DFT results

1. bare Ru(0001) versus methylated amorphous SiO2 (a model of SiOCH), with 2.8 Si-CH3 and 1.4 OH per nm², initial uptake of (1,3-cyclohexadiene)(p-cymene)ruthenium after the inhibitor acetylacetone (enol) (100 Pa; a layer with a one-molecule gap in each cell wherever it stays), precursor at 10 Pa: transition-state theory on optB88-vdW//r2SCAN+rVV10 (no better than guessing on published processes) (remark: r2SCAN+rVV10 missed its lab check on sticking probabilities; first steps on ideal surfaces, not a film's selectivity; one patch of a glass that a learned potential made; the limits are for a further step that takes 1 s or no time; the slab may have a lower form; this approach missed its lab check on selectivity; uptake on Ru(0001) is rough; uptake on SiOCH may be too low) log10 uptake-rate ratio, Ru(0001) over SiOCH, at 150 °C (lower bound) 1.1, log10 uptake-rate ratio, Ru(0001) over SiOCH, at 250 °C (lower bound) 0.9, log10 uptake-rate ratio, Ru(0001) over SiOCH, at 350 °C (lower bound) 0.9, upper bound of log_10(r_Ru(0001)/r_SiOCH), r = uptake rate, at 150 °C 6.7, upper bound of log_10(r_Ru(0001)/r_SiOCH), r = uptake rate, at 250 °C 8.0, upper bound of log_10(r_Ru(0001)/r_SiOCH), r = uptake rate, at 350 °C 8.9